Simulation summary

DFT-PBEsol gives Rh on Nb's site at the 1/2⟨111⟩ edge dislocation in Nb (Im-3m) (Burgers vector 1/2⟨111⟩, line along ⟨112⟩, glide plane (110), one defect per 8.0 Å of line) a Rh nearest-neighbour distance at the dislocation core of 2.51 Å, a Löwdin charge on Rh at the dislocation core of 0.20 e, a distance of the lowest-energy site from the dislocation core centre of 0.9 Å and an excess Voronoi volume of its most stable site in the clean dislocation core of -3.1 %.